Simulation summary

Within DFT (r2SCAN), the (010) surface of monoclinic Zn2Mg2S3Te in Cm, monoclinic (slab thickness = 8.0 Å) is found to have a computed direct gap E_g,dir of 3.148 eV.

Within AM05, the (100) surface of MgHg4SeTe4 in Imm2 (6.8 Å film) is found to have a surface energy γ of 0.23 J m⁻².

Sn-site Lu in rhombohedral cadmium metastannate (1 in every 8 substituted) was studied in MS-PBEl, where its net spin magnetisation per cell equals 1 Bohr magnetons and its largest single-site spin moment (m_max) equals 0.085 Bohr magnetons.

As-site Ge in hexagonal Al2PAs in P-6m2, hexagonal (1 in every 9 substituted) was studied in DFT (r2SCAN), where its substitution energy E_sub equals 1.37 eV.

Within hybrid DFT (HSE06), ScZr2Fe in Pnma is found to have a density of states within about 0.4 eV of the Fermi energy of 0.764 states/eV per atom.

A (100)-oriented film of SrO2 (strontium dioxide) (~10 Å thick) was studied in HISS, where its computed direct gap E_g,dir equals 4.844 eV.

Within DFT (PBEsol), Mo substituting for Ge (next to 3 Co and 6 Ti) in TiCoGe in P31m (1 in 9) is found to have a density of states within about 0.4 eV of the Fermi energy of 0.820 states/eV per atom, a net spin magnetisation per cell of 0.000 Bohr magnetons and a largest single-site spin moment (m_max) of 0.000 Bohr magnetons.

Ga-site Ge (site 2 of 3) in orthorhombic Ga4Zn3PdSr2 in C222, orthorhombic (1 in every 12 substituted) was studied in OFR2, where its density of states within about 0.4 eV of the Fermi energy equals 0.416 states/eV per atom.

Within DFT (r2SCAN), the (100) surface of tetragonal MnTl2SiSe4 in I-42m, tetragonal (slab thickness = 11.9 Å) (remark: not the ground state) is found to have a surface energy γ of 0.20 J m⁻².

Within DFT (PBEsol), As-site Sb (4-fold site) in tetragonal Rh4TiCa2As3 in P-4m2, tetragonal (1 in every 9 substituted) is found to have a density of states within about 0.4 eV of the Fermi energy of 0.605 states/eV per atom.

The (100) surface of Cd2Zn3S5 in C2 (13.2 Å film) was studied in hybrid DFT (HSE06), where its VBM depth below vacuum equals 6.28 eV.

Within DFT (PBEsol), Nb-site Al in Cu3Au-type Ir3Nb (1 in every 8 substituted) (remark: doubtful) is found to have a substitution energy E_sub of 0.62 eV.

Cu3BiS4 in Pmn21 was studied in DFT (r2SCAN), where its ΔE_f equals -0.31 eV per atom.

The (11-20) surface of SrAg2Zn in R-3m (4.5 Å film) was studied in r2SCAN+SOC, where its WF equals 3.52 eV.

The (010) surface of PbCd3Se2Te2 in Amm2 (15.1 Å film) was studied in DFT (r2SCAN), where its computed electronic band gap equals 1.76 eV.

Within DFT (r2SCAN), As-site N in orthorhombic B4PAsSb2 in Pmm2, orthorhombic (1 in every 8 substituted) is found to have an a-axis length of 3.477 Å, a b-axis length of 3.481 Å, a length of lattice vector c of 9.890 Å, an average distance from the impurity site to the 4 nearest atoms of 1.734 Å and a per-atom volume change ΔV/V_0 of -1.923 %.

Ti substituting for Mo (site 2 of 2) in Mo2Ir5Pt in Amm2 (1 in 8) was studied in hybrid DFT (HSE06) (remark: doubtful: it includes the strain energy of another functional's geometry), where its substitution energy E_sub equals -2.44 eV.

Within DFT (PBEsol), orthorhombic Pt5Ti5Ge2Si3 in Imm2, orthorhombic is found to have a bulk modulus K of 174 GPa.

Within DFT (PBEsol), YNi4InAl2 in C2/m is found to have a length of lattice vector c of 8.827 Å, a calculated density of 6.698 g cm⁻³, a mean NN distance of 2.484 Å and an average distance between In and its 8 nearest neighbours of 2.667 Å.

Within DFT (r2SCAN), orthorhombic Cu3Y3CdMg2 in Amm2, orthorhombic is found to have a ΔE_f of -0.27 eV per atom.

Within hybrid DFT (HSE06), triclinic Cu13Pt2 in P-1, triclinic is found to have a computed electronic band gap of 0.00 eV.

Within DFT (r2SCAN), cubic FeRu2Ta in Fm-3m, cubic is found to have a near-E_F spin polarization of -32.23 % and a largest single-site spin moment (m_max) of 3.429 Bohr magnetons.

orthorhombic PdRb2Se2 in Immm, orthorhombic was studied in HSEsol, where its Hill shear modulus equals 15.02 GPa, its modulus of elasticity (Hill average) equals 38.88 GPa, its Poisson's ratio (Voigt–Reuss–Hill average) equals 0.294, its speed of sound (longitudinal, polycrystalline) equals 3.188 km s⁻¹, its isotropic aggregate V_S equals 1.721 km s⁻¹ and its elastic-constant Debye temperature T_D equals 187.2 K.

Within DFT (PBEsol), the (100) surface of orthorhombic Cu2Co5 in Immm, orthorhombic (slab thickness = 3.7 Å) is found to have a surface energy γ of 2.64 J m⁻².

A neutral missing Se atom (next to 4 Zn) in triclinic Zn5Cd3S5Se3 in P1, triclinic (supercell size: 32 atoms, reference: pure elements) was studied in rev-vdW-DF2 (remark: doubtful: it includes the strain energy of another functional's geometry), where its formation energy equals 3.47 eV.

The (110) surface of orthorhombic IrV2Ti in Ama2, orthorhombic (slab thickness = 5.9 Å) was studied in vdW-DF-C09 (remark: doubtful: it includes the strain energy of another functional's geometry), where its surface energy γ equals 3.49 J m⁻².

Within DFT (r2SCAN), Pd-site Cu in orthorhombic Pd2B in Pnnm, orthorhombic (1 in every 16 substituted) is found to have an a-axis length of 4.626 Å, a b-axis length of 5.193 Å, a length of lattice vector c of 3.148 Å, an average distance from the impurity site to the 3 nearest atoms of 2.131 Å and a per-atom volume change ΔV/V_0 of -0.637 %.

Mg-site Au in tetragonal ZnPd8Mg2 in P4/mmm, tetragonal (with 25% gold) was studied in r2SCAN+SOC, where its density of states within about 0.4 eV of the Fermi energy equals 0.736 states/eV per atom.

Within DFT (r2SCAN), tetragonal Nb2HfSr3O9 in P4/mmm, tetragonal is found to have a density of states within about 0.4 eV of the Fermi energy of 0.174 states/eV per atom.

Within DFT (PBEsol), tetragonal AlTaY in P4/nmm, tetragonal is found to have a bulk modulus K of 87 GPa.

Within DFT (PBEsol), the (100) surface of monoclinic Ga6PAs5 in C2, monoclinic (slab thickness = 17.9 Å) is found to have a surface energy γ of 0.70 J m⁻².

Within hybrid DFT (HSE06), the (001) surface of orthorhombic Rh8ZrSb2 in Immm, orthorhombic (slab thickness = 6.1 Å) is found to have a computed electronic band gap of 0.00 eV.